formula & symmetry & system & experiment & method & remark & result \\
\hline
Ti2GeN & P63/mmc & W substituting for Ti, 1 in 16 & - & PBEsol & - & mean density of states in a window of roughly ±0.4 eV centred on E$_{F}$ 0.536 states/eV per atom \\
(100) Ba$_{2}$YO$_{3}$F surface & P4/nmm & film 10.8 angstroms in thickness & - & SevenNet-0 (machine-learned potential) & - & surface energy γ 0.58 J m-2 \\
(001) BiAlO$_{3}$ surface & Pcca & film 19.6 angstroms in thickness & - & r2SCAN & - & electron affinity (EA) 3.63 eV \\
(100) NbFeNiGa surface & I$\bar{4}$m2 & film 7.7 angstroms in thickness & - & r2SCAN & - & surface energy γ 2.47 J m-2 \\
Cs$_{2}$KRhF$_{6}$ & Fm$\bar{3}$m & - & - & HSE06 & - & calculated lowest direct band-gap energy E$_{dir}$ 4.664 eV \\
Ba$_{4}$Ir$_{2}$O$_{9}$ & P$\bar{3}$m1 & S on the O site (5-fold site), 1/18 substitution & - & HSE06 & doubtful: it includes the strain energy of another functional's geometry & ΔE$_{sub}$ 1.16 eV \\
Sc$_{9}$Ga$_{3}$O$_{2}$ & P$\bar{3}$m1 & Zn on the Ga site (site 2 of 2), 1/6 substitution & - & r2SCAN & - & ΔE$_{sub}$ 0.72 eV \\
ordered Cd$_{0.125}$Zn$_{0.875}$Se$_{0.125}$Te$_{0.875}$ & Pm & neutral Te vacancy (site 3 of 7), relative to the pure elements, supercell of 32 atoms & - & optB88-vdW & doubtful: it includes the strain energy of another functional's geometry & E$_{form}$ 2.85 eV \\
AlB$_{7}$Sb$_{8}$ & Imm2 & - & - & HSEsol & doubtful: it includes the strain energy of another functional's geometry & mixing energy relative to AlSb and BSb in the P42/mnm structure 111.7 meV/atom \\
La$_{10}$In$_{3}$Sb$_{3}$ & P$\bar{6}$2m & - & - & LDA & - & mean density of states in a window of roughly ±0.4 eV centred on E$_{F}$ 1.171 states/eV per atom \\
Ba3Pd4Zn4 & I-43m & - & - & optB88-vdW & - & calculated bandgap energy 0.00 eV \\
MnFe$_{4}$Ni$_{15}$ & P4/mmm & - & - & AM05 & - & mean density of states in a window of roughly ±0.4 eV centred on E$_{F}$ 0.884 states/eV per atom; spin polarisation of the electronic states near the Fermi level -45.49 %; largest on-site spin moment 3.272 Bohr magnetons \\
(110) Cs$_{2}$TlRuF$_{6}$ surface & Fm$\bar{3}$m & film 9.8 angstroms in thickness & - & r2SCAN+D3(BJ)-ATM & - & surface energy γ 0.24 J m-2 \\
CaLaCo4As4 & P4/mmm & (101) surface, 7.4 Å film & - & PBEsol & - & surface energy γ 1.15 J m-2 \\
Sr$_{2}$Ag & - & (101)-oriented slab, approximately 10 Å thick & - & SOGGA & - & WF 2.57 eV \\
(100) aluminum sulfide surface & C2/m & film 22.3 angstroms in thickness & bulk Al2S3 (P61): band gap = 4.1 eV & PBEsol & - & calculated lowest direct band-gap energy E$_{dir}$ 1.614 eV \\